DFT results

optB88-vdW//r2SCAN+rVV10 predicts that the reaction AlMe2(OiPr) → AlMe(OiPr)* + Me* (AlMe2(OiPr) = isopropoxodimethylaluminium) at a full inhibitor layer of acetylacetone (enol) (bound by Hacac → C5H7O2* + ½ H2; 2.5 per nm²), less one molecule per cell, on bare Ru(0001) (1.57 nm² cell) (remark: not checked against measurements; other bonds change too) has a reaction energy (from the separated reactants to the adsorbed products) of -2.65 eV.

rev-vdW-DF2//r2SCAN+rVV10 predicts that the reaction I* + H* → HI(g) (recombinative desorption) at two bonded surface atoms (Si-I and Si-H) on otherwise H-covered Si(110) (1.25 nm² cell) (remark: not checked against measurements; other bonds change too) has a reaction energy (to the separated products) of 3.10 eV, a reaction energy (to the adsorbed products, before desorption) of 2.52 eV and a desorption energy of the gaseous product of 0.58 eV.

RPBE//rev-vdW-DF2 gives the surface reaction H2O(ads) + Br(ads) → HBr(ads) + OH(ads) on Mo(110) (remark: not checked against measurements) a reaction energy (each species adsorbed separately) of 1.31 eV.

rev-vdW-DF2//r2SCAN+rVV10 gives the reaction O-H* + MoO2Cl2 → O-MoOCl2(OH)* at a full inhibitor layer of acetic acid (bound by AcOH + OH* → C2H3O2* + H2O; 3.9 per nm²), less one molecule per cell, on a-Ta2O5 with a surface OH coverage of 4.7 per nm² (A = 1.27 nm² per cell) (remark: not checked against measurements; one patch of a glass that a learned potential made; other bonds change too; the slab has a lower form) a reaction energy (from the separated reactants to the adsorbed products) of -0.88 eV.

rev-vdW-DF2 gives the elementary step SiCl3CH3* + * → CH3* + SiCl3* on Cu(111) (remark: not checked against measurements) a reaction energy (each species adsorbed separately) of 0.49 eV.

RPBE//rev-vdW-DF2 predicts that the elementary step Ta(CH3)3Cl2(ads) + H(ads) → Ta(CH3)2Cl2(ads) + CH4(ads) on the Al-terminated (110) surface of Al3Ta (remark: this method puts whole depositions too far uphill; an adsorbed state has a lower form, perhaps behind a barrier) has a reaction energy (each species adsorbed separately) of -1.84 eV.

optB88-vdW//r2SCAN+rVV10 predicts that the reaction Mo(CO)6 → Mo(CO)5* + CO* at a full inhibitor layer of 1,2,4-triazole (bound by triazole → C2H3N3*; 2.7 per nm²) on clean W(110) (A = 1.48 nm² per cell) (remark: not checked against measurements) has a reaction energy (from the separated reactants to the adsorbed products) of -1.66 eV.

optB88-vdW//rev-vdW-DF2 predicts that the dissociation of adsorbed CH2CHCH into adsorbed CHCHCH and H on the Ni/Si-terminated NiSi(111) surface (remark: not checked against measurements) has a reaction energy (each species adsorbed separately) of -0.37 eV.